Relaxed structures from a DFT study of Sn on Ga's site at the As core of the perfect 60° dislocation in GaAs (F-43m)

They can include metastable forms and reference structures, such as a clean host or a free molecule. Learned potentials proposed many of the starting structures, and made any amorphous part.

The defect in the dipole's cell (As288Ga287Sn, charge +1), relaxed in r2SCAN:
576
Lattice="18.9511 -19.7375 -0.8986 22.6495 19.7375 0.508 0 0 16.0337" pbc="T T T"
As 24.828 -0.432 -0.23
As 23.021 -3.708 0.011
Ga 18.353 -2.886 0
Ga 25.326 -2.868 0.014
Ga 23.184 -6.171 0.141
As 16.118 -3.767 0.09
As 20.643 -16.859 0.213
Ga 23.019 -16.022 0.21
As 23.187 -13.556 0.238
As 25.606 -10.272 0.231
Ga 20.928 -9.454 0.223
As 20.878 -6.992 0.163
As 27.959 -6.918 0.205
Ga 16.274 -6.212 0.226
As 30.339 -3.434 0.188
Ga 16.124 -16.036 0.271
As 16.276 -13.581 0.329
Ga 25.548 -12.761 0.253
Ga 18.58 -12.742 0.268
As 18.625 -10.287 0.269
Ga 27.951 -9.436 0.27
Ga 30.301 -5.99 0.272
Ga 14.07 -9.486 0.388
As 14.014 -7.061 0.393
Ga 11.634 -3.069 0.421
As 11.786 -10.29 0.514
Ga 32.878 -2.738 0.495
As 11.031 -0.694 0.456
Ga 9.468 -6.388 0.624
As 7.155 -7.056 0.728
As 9.453 -4.004 0.749
As 40.425 -0.436 0.666
As 33.502 -0.317 0.739
Ga 35.914 0.446 0.696
As 36.462 2.869 0.84
Ga 5.16 -2.864 0.88
Ga 32.141 3.97 1.009
Ga 34.446 7.041 0.963
As 5.681 -0.441 1.082
Ga 8.084 0.337 1.084
Ga 1.194 0.443 1.052
As 8.804 2.744 1.142
As 29.905 3.111 1.144
As 32.133 6.358 1.062
Ga 27.564 7.073 1.241
Ga 29.813 10.274 1.166
Ga 11.322 3.477 1.297
As 11.309 6.018 1.253
Ga 13.654 6.931 1.33
As 13.658 9.449 1.275
As 27.521 9.493 1.259
Ga 16.004 10.275 1.35
Ga 25.329 13.586 1.342
Ga 25.45 3.743 1.412
As 18.411 6.159 1.409
As 25.316 6.187 1.353
Ga 20.719 6.986 1.404
As 20.671 9.446 1.377
Ga 22.976 10.281 1.352
As 23.026 12.737 1.382
As 16.064 12.762 1.355
Ga 18.425 13.558 1.398
As 25.496 16.038 1.423
As 16.265 2.847 1.47
As 23.214 2.861 1.504
Ga 18.573 3.697 1.492
As 18.621 16.022 1.46
Ga 20.995 16.864 1.468
As 14.508 -0.554 1.649
As 21.37 -0.44 1.749
Ga 16.732 0.409 1.676
Ga 23.627 0.423 1.731
As 28.277 -0.357 1.773
As 19.529 -3.718 2.026
Ga 21.804 -2.881 1.986
As 26.607 -3.655 2.062
Ga 14.946 -2.982 2.083
Ga 28.952 -2.769 2.121
Ga 30.272 0.905 2.068
Ga 19.535 -16.022 2.225
Ga 22.037 -12.732 2.243
As 22.093 -10.267 2.23
Ga 24.422 -9.451 2.225
As 17.426 -7.018 2.231
As 24.391 -6.976 2.161
Ga 19.704 -6.175 2.16
Ga 26.717 -6.135 2.185
As 17.201 -16.882 2.262
As 19.709 -13.564 2.265
Ga 15.182 -12.731 2.348
As 29.117 -10.311 2.294
Ga 17.486 -9.465 2.279
As 31.477 -6.884 2.307
As 15.201 -10.296 2.377
Ga 12.87 -6.278 2.416
As 12.749 -3.86 2.408
Ga 10.639 -9.527 2.542
Ga 33.855 -6.12 2.454
As 34.016 -3.636 2.506
As 10.612 -7.127 2.602
Ga 36.452 -2.862 2.571
As 36.971 -0.431 2.688
Ga 39.352 0.422 2.68
Ga 6.069 -6.214 2.757
Ga 8.449 -3.105 2.8
Ga 32.573 0.732 2.788
As 6.149 -3.781 2.859
Ga 35.465 3.789 2.864
As 35.541 6.211 2.946
As 33.174 3.087 2.982
As 9.019 -0.731 3.105
As 2.263 -0.415 3.052
Ga 4.635 0.441 3.089
As 5.198 2.866 3.111
Ga 7.64 3.627 3.145
Ga 30.998 7.114 3.09
As 30.965 9.515 3.148
Ga 28.764 3.905 3.165
As 7.756 6.117 3.163
As 28.72 6.311 3.228
Ga 10.131 6.902 3.239
As 12.667 2.72 3.311
As 24.113 9.456 3.349
Ga 12.487 10.324 3.259
Ga 26.394 10.303 3.28
As 26.422 12.739 3.33
As 26.601 2.914 3.423
Ga 14.993 3.649 3.428
As 14.881 6.13 3.356
As 21.887 6.162 3.413
Ga 17.212 6.972 3.399
Ga 24.166 7.008 3.362
As 17.181 9.447 3.362
Ga 19.512 10.266 3.381
As 19.572 12.73 3.4
Ga 21.901 13.564 3.396
Ga 24.428 16.889 3.444
Ga 13.128 0.258 3.472
As 19.773 2.861 3.523
Ga 22.048 3.707 3.493
As 22.094 16.022 3.462
As 17.916 -0.443 3.729
Ga 20.177 0.416 3.716
Ga 27.048 0.499 3.724
As 24.827 -0.432 3.779
As 23.021 -3.708 4.02
Ga 18.348 -2.882 4.007
Ga 25.326 -2.868 4.022
Ga 23.184 -6.171 4.149
As 16.113 -3.763 4.106
As 20.643 -16.859 4.222
Ga 23.019 -16.022 4.22
As 23.187 -13.556 4.246
As 25.606 -10.272 4.239
Ga 20.928 -9.453 4.232
As 20.877 -6.992 4.172
As 27.959 -6.917 4.214
Ga 16.273 -6.206 4.237
As 30.34 -3.433 4.197
Ga 16.124 -16.035 4.279
As 16.276 -13.581 4.338
Ga 25.549 -12.761 4.261
Ga 18.58 -12.742 4.277
As 18.625 -10.287 4.278
Ga 27.951 -9.434 4.279
Ga 30.301 -5.989 4.28
Ga 14.07 -9.484 4.397
As 14.014 -7.06 4.403
Ga 11.638 -3.022 4.432
As 11.117 -0.65 4.394
As 11.786 -10.29 4.523
Ga 32.88 -2.737 4.503
Ga 9.472 -6.375 4.634
As 7.16 -7.052 4.737
As 40.425 -0.436 4.676
As 33.505 -0.316 4.747
Ga 35.916 0.445 4.704
As 9.467 -3.991 4.758
As 36.463 2.868 4.848
Ga 5.164 -2.858 4.89
Ga 32.141 3.97 5.018
Ga 34.446 7.042 4.972
As 5.701 -0.44 5.09
Ga 8.119 0.338 5.093
Ga 1.193 0.443 5.062
As 8.816 2.747 5.149
As 32.133 6.359 5.071
As 29.905 3.111 5.152
Ga 27.565 7.075 5.25
Ga 29.814 10.278 5.175
Ga 11.346 3.463 5.277
As 11.313 6.01 5.258
Ga 13.65 6.93 5.336
As 13.658 9.449 5.283
As 27.523 9.495 5.268
Ga 25.45 3.744 5.421
As 18.409 6.156 5.416
As 25.316 6.188 5.362
Ga 20.716 6.985 5.412
As 20.671 9.445 5.386
Ga 16.004 10.274 5.358
Ga 22.975 10.281 5.361
As 23.027 12.737 5.391
As 16.064 12.761 5.363
Ga 18.425 13.558 5.407
Ga 25.33 13.587 5.351
As 25.499 16.04 5.432
As 16.256 2.841 5.471
As 23.215 2.861 5.513
Ga 18.561 3.692 5.5
As 18.621 16.022 5.468
Ga 20.995 16.864 5.477
As 14.451 -0.541 5.554
Ga 16.68 0.395 5.676
Ga 23.629 0.424 5.741
As 21.372 -0.439 5.76
As 28.278 -0.357 5.78
As 19.526 -3.716 6.034
Ga 21.802 -2.881 5.994
As 26.608 -3.655 6.07
Ga 14.931 -2.933 6.082
Ga 28.953 -2.769 6.129
Ga 30.272 0.905 6.074
Ga 19.535 -16.022 6.234
As 22.094 -10.267 6.238
Ga 24.422 -9.451 6.233
As 17.426 -7.017 6.24
As 24.391 -6.976 6.169
Ga 19.703 -6.173 6.168
Ga 26.717 -6.134 6.194
As 17.2 -16.882 6.27
As 19.71 -13.564 6.273
Ga 22.037 -12.732 6.251
As 29.117 -10.312 6.3
Ga 17.485 -9.464 6.287
As 31.477 -6.884 6.315
Ga 15.182 -12.73 6.357
As 15.201 -10.295 6.386
Ga 12.87 -6.268 6.424
As 12.749 -3.853 6.41
Ga 10.64 -9.523 6.55
Ga 33.855 -6.12 6.463
As 34.016 -3.636 6.514
As 10.614 -7.124 6.61
Ga 36.452 -2.861 6.579
As 36.97 -0.431 6.698
Ga 39.352 0.422 6.689
Ga 6.072 -6.21 6.765
Ga 8.456 -3.096 6.806
Ga 32.574 0.731 6.795
As 6.156 -3.777 6.867
Ga 35.465 3.789 6.872
As 33.174 3.086 6.991
As 35.541 6.212 6.954
As 9.043 -0.727 7.113
As 2.268 -0.414 7.059
Ga 4.643 0.439 7.092
As 5.201 2.866 7.118
Ga 7.644 3.626 7.146
Ga 30.998 7.115 7.098
Ga 28.764 3.905 7.174
As 7.757 6.116 7.17
As 28.72 6.312 7.236
Ga 10.133 6.9 7.239
As 30.966 9.517 7.157
As 12.665 2.714 7.31
Ga 12.487 10.324 7.266
Ga 26.395 10.305 7.288
As 26.425 12.741 7.338
Ga 13.139 0.244 7.423
As 26.601 2.915 7.431
Ga 14.987 3.645 7.428
As 14.88 6.128 7.362
As 21.885 6.161 7.421
Ga 17.209 6.971 7.406
Ga 24.165 7.008 7.37
As 17.181 9.446 7.37
As 24.114 9.456 7.357
Ga 19.511 10.265 7.39
As 19.572 12.73 7.408
Ga 21.901 13.565 7.405
As 19.77 2.86 7.528
Ga 22.045 3.706 7.501
As 22.096 16.023 7.471
Ga 24.43 16.889 7.452
As 17.903 -0.444 7.725
Ga 20.165 0.415 7.719
Ga 27.05 0.5 7.732
As 24.83 -0.432 7.787
As 23.021 -3.708 8.028
Ga 18.341 -2.879 8.014
Ga 25.327 -2.869 8.03
As 16.105 -3.755 8.101
As 20.643 -16.859 8.229
Ga 23.02 -16.022 8.225
As 25.606 -10.271 8.247
Ga 20.929 -9.453 8.24
As 20.878 -6.992 8.18
As 27.959 -6.917 8.222
Ga 16.27 -6.199 8.241
Ga 23.184 -6.171 8.157
As 30.339 -3.434 8.205
Ga 16.124 -16.035 8.288
As 16.276 -13.581 8.346
As 23.188 -13.556 8.254
Ga 25.549 -12.761 8.267
Ga 18.58 -12.743 8.285
As 18.626 -10.288 8.285
Ga 27.951 -9.434 8.285
Ga 30.301 -5.989 8.288
Ga 14.07 -9.482 8.405
As 14.013 -7.058 8.409
Ga 11.643 -3.017 8.434
As 11.14 -0.641 8.399
As 11.786 -10.289 8.531
Ga 32.878 -2.738 8.512
Ga 9.473 -6.371 8.641
As 7.162 -7.05 8.745
As 40.426 -0.436 8.683
Ga 35.914 0.446 8.713
As 9.471 -3.987 8.765
As 33.502 -0.317 8.756
Ga 5.167 -2.857 8.897
As 36.462 2.869 8.857
Ga 32.141 3.97 9.026
Ga 34.446 7.043 8.98
As 5.707 -0.44 9.097
Ga 8.128 0.337 9.091
Ga 1.195 0.443 9.068
As 32.133 6.359 9.079
As 8.816 2.749 9.154
As 29.905 3.111 9.161
Ga 29.815 10.28 9.183
Ga 11.343 3.469 9.263
As 11.311 6.013 9.262
Ga 13.65 6.93 9.34
Ga 27.565 7.076 9.258
As 13.658 9.449 9.291
As 27.523 9.496 9.276
Ga 25.45 3.744 9.429
As 18.408 6.155 9.423
As 25.317 6.189 9.37
Ga 20.716 6.985 9.42
As 20.671 9.445 9.394
Ga 16.004 10.274 9.365
Ga 22.976 10.281 9.369
As 23.028 12.738 9.399
As 16.065 12.761 9.371
Ga 18.425 13.558 9.415
Ga 25.331 13.588 9.359
As 25.502 16.04 9.44
As 14.452 -0.547 9.535
As 16.255 2.839 9.474
As 23.215 2.861 9.52
Ga 18.561 3.691 9.506
As 18.622 16.021 9.477
Ga 20.995 16.864 9.485
Ga 16.679 0.394 9.677
Ga 23.628 0.424 9.747
As 21.373 -0.44 9.76
As 28.278 -0.356 9.79
As 19.526 -3.718 10.038
Ga 21.802 -2.881 10.001
As 26.608 -3.655 10.079
Ga 14.933 -2.934 10.084
Ga 28.952 -2.769 10.138
Ga 30.272 0.906 10.085
Ga 19.536 -16.021 10.242
As 22.094 -10.267 10.246
Ga 24.422 -9.451 10.241
As 17.426 -7.019 10.241
As 24.391 -6.976 10.178
Ga 19.703 -6.174 10.175
Ga 26.717 -6.135 10.202
As 17.201 -16.882 10.278
As 19.71 -13.564 10.281
Ga 22.037 -12.732 10.259
As 29.117 -10.311 10.308
Ga 17.486 -9.465 10.293
As 31.477 -6.884 10.324
Ga 15.182 -12.73 10.365
As 15.2 -10.295 10.394
Ga 12.87 -6.269 10.431
As 12.751 -3.853 10.415
Ga 33.855 -6.12 10.47
As 34.016 -3.636 10.522
Ga 10.64 -9.523 10.557
As 10.614 -7.124 10.617
Ga 36.452 -2.861 10.587
As 36.971 -0.431 10.705
Ga 39.352 0.422 10.696
Ga 6.073 -6.209 10.773
Ga 8.46 -3.098 10.812
Ga 32.573 0.732 10.805
As 6.158 -3.776 10.875
Ga 35.465 3.789 10.881
As 33.174 3.087 10.999
As 35.541 6.212 10.962
As 9.046 -0.726 11.121
As 2.268 -0.415 11.067
Ga 4.642 0.439 11.095
As 5.199 2.866 11.126
Ga 7.639 3.628 11.147
Ga 30.998 7.115 11.106
Ga 28.764 3.905 11.182
As 7.755 6.118 11.178
As 28.72 6.312 11.244
Ga 10.131 6.902 11.242
As 30.966 9.517 11.164
As 12.66 2.725 11.303
Ga 12.487 10.324 11.273
Ga 26.396 10.305 11.296
As 26.426 12.741 11.346
Ga 13.09 0.257 11.353
As 26.601 2.914 11.439
Ga 14.99 3.644 11.43
As 14.88 6.127 11.368
As 21.886 6.161 11.429
Ga 17.211 6.97 11.413
Ga 24.165 7.008 11.378
As 17.181 9.446 11.378
As 24.114 9.457 11.365
Ga 19.511 10.265 11.398
As 19.572 12.73 11.416
Ga 21.901 13.564 11.412
As 19.771 2.859 11.535
Ga 22.046 3.707 11.508
As 22.096 16.022 11.479
Ga 24.429 16.889 11.458
As 17.917 -0.448 11.721
Ga 20.177 0.414 11.723
Ga 27.048 0.499 11.741
As 24.827 -0.432 11.795
As 23.02 -3.708 12.036
Ga 18.349 -2.884 12.021
Ga 25.326 -2.868 12.039
As 16.115 -3.77 12.097
As 20.644 -16.859 12.238
Ga 23.02 -16.022 12.233
Ga 20.928 -9.453 12.248
As 20.877 -6.992 12.188
As 27.959 -6.918 12.231
Ga 16.275 -6.212 12.245
Ga 23.184 -6.171 12.166
As 30.339 -3.434 12.214
Ga 16.124 -16.035 12.296
As 23.187 -13.556 12.263
Ga 25.548 -12.761 12.276
Ga 18.58 -12.742 12.293
As 18.625 -10.287 12.293
As 25.606 -10.272 12.256
Ga 27.951 -9.435 12.294
Ga 30.301 -5.989 12.297
As 16.276 -13.581 12.354
Ga 14.069 -9.483 12.414
As 14.013 -7.059 12.418
Ga 11.646 -3.022 12.436
As 11.142 -0.643 12.411
As 11.786 -10.29 12.538
Ga 32.879 -2.737 12.52
Ga 9.474 -6.374 12.648
As 40.425 -0.436 12.691
Ga 35.916 0.445 12.72
As 7.161 -7.05 12.753
As 9.473 -3.989 12.773
As 33.505 -0.316 12.764
Ga 5.164 -2.86 12.903
As 36.463 2.868 12.865
Ga 32.141 3.97 13.035
Ga 34.446 7.042 12.988
As 5.699 -0.441 13.105
Ga 8.113 0.339 13.086
Ga 1.193 0.444 13.075
As 32.133 6.358 13.087
As 8.804 2.749 13.163
As 29.905 3.111 13.169
Ga 11.315 3.478 13.24
Ga 29.815 10.278 13.191
As 11.31 6.019 13.27
Ga 13.654 6.932 13.346
Ga 27.565 7.075 13.266
As 13.658 9.45 13.299
As 27.523 9.495 13.284
As 14.518 -0.607 13.43
Ga 25.45 3.744 13.437
As 18.409 6.154 13.431
As 25.316 6.188 13.379
Ga 20.717 6.984 13.428
As 20.671 9.444 13.402
Ga 16.005 10.275 13.373
Ga 22.976 10.281 13.377
As 23.027 12.737 13.407
As 16.064 12.762 13.379
Ga 18.425 13.558 13.423
Ga 25.33 13.587 13.367
As 25.499 16.04 13.447
As 16.258 2.834 13.48
As 23.215 2.861 13.528
Ga 18.566 3.69 13.514
As 18.621 16.022 13.485
Ga 20.995 16.864 13.493
Ga 16.722 0.394 13.683
As 21.371 -0.44 13.772
As 28.277 -0.357 13.797
Ga 23.628 0.423 13.756
As 19.528 -3.718 14.048
Ga 21.804 -2.881 14.01
As 26.607 -3.655 14.087
Ga 14.956 -2.985 14.095
Ga 28.952 -2.769 14.146
Ga 30.272 0.905 14.091
Ga 24.422 -9.451 14.25
As 24.391 -6.976 14.186
Ga 19.704 -6.175 14.184
Ga 26.717 -6.135 14.211
As 17.201 -16.882 14.287
Ga 19.536 -16.022 14.25
As 19.709 -13.564 14.29
Ga 22.037 -12.732 14.268
As 22.093 -10.267 14.255
As 29.117 -10.313 14.318
Ga 17.486 -9.466 14.303
As 17.426 -7.019 14.253
As 31.477 -6.885 14.332
Ga 15.182 -12.731 14.373
As 15.201 -10.296 14.402
Ga 12.869 -6.275 14.441
As 12.751 -3.854 14.422
Ga 33.855 -6.12 14.479
As 34.016 -3.636 14.531
Ga 10.64 -9.527 14.566
As 10.612 -7.127 14.625
Ga 36.452 -2.861 14.596
As 36.97 -0.431 14.714
Ga 39.352 0.422 14.705
Ga 6.069 -6.216 14.781
Ga 8.446 -3.115 14.816
Ga 32.573 0.731 14.812
As 6.146 -3.784 14.883
Ga 35.465 3.789 14.889
As 33.174 3.086 15.007
As 35.541 6.211 14.971
As 8.993 -0.738 15.128
As 2.264 -0.414 15.074
Ga 4.636 0.442 15.103
As 5.199 2.867 15.135
Ga 30.998 7.114 15.115
Ga 7.64 3.63 15.165
Ga 28.764 3.904 15.19
As 7.754 6.118 15.187
As 30.965 9.516 15.173
As 12.661 2.845 15.325
As 28.72 6.311 15.253
Ga 10.129 6.899 15.257
Ga 12.487 10.323 15.283
Ga 26.394 10.303 15.304
As 26.6 2.914 15.447
Ga 15.042 3.674 15.45
As 14.888 6.145 15.379
As 21.886 6.161 15.438
Ga 17.221 6.98 15.423
Ga 24.165 7.007 15.387
As 17.184 9.452 15.387
As 24.113 9.455 15.374
Ga 19.514 10.268 15.406
As 19.573 12.732 15.424
As 26.421 12.738 15.355
Ga 21.902 13.565 15.421
Sn 13.173 0.242 15.457
As 19.772 2.859 15.545
Ga 22.048 3.706 15.517
As 22.095 16.023 15.487
Ga 24.428 16.889 15.467
As 17.911 -0.448 15.743
Ga 20.174 0.414 15.736
Ga 27.048 0.499 15.749
